First-principles data

We ran r²SCAN with HSE06 band edges on OsRe on amorphous HfO2 (remark: a learned potential made the glass; doubtful) and found that its p-type SBH is 3.64 eV. When Mo3Ga deposited on a-ZrO2 is calculated with r²SCAN with HSE06 band edges (remark: a learned potential made the glass; doubtful), the p-type SBH is 3.87 eV. We ran r²SCAN with HSE06 band edges on Cu deposited on a-SiO2 (remark: a learned potential made the glass; doubtful) and found that its p-type SBH is 5.07 eV. When a-Al0.7In0.3O1.5 on a GaN substrate is calculated with r²SCAN with hybrid band edges (remark: a learned potential made the glass), the valence band offset (VBO, barrier for holes) is 1.48 eV. When Fe on amorphous ZrO2 is calculated with r²SCAN with HSE06 band edges (remark: a learned potential made the glass; doubtful), the p-type SBH is 3.62 eV. We ran r²SCAN with HSE06 band edges on CrRu on amorphous ZrO2 (remark: a learned potential made the glass; doubtful) and found that its p-type SBH is 3.65 eV. We ran r²SCAN with HSE06 band edges on VZr deposited on a-Al2O3 (remark: a learned potential made the glass; doubtful) and found that its p-type SBH is 4.65 eV. We ran r²SCAN with HSE06 band edges on Hf3Lu deposited on a-ZrO2 (remark: a learned potential made the glass; doubtful) and found that its p-type SBH is 4.26 eV.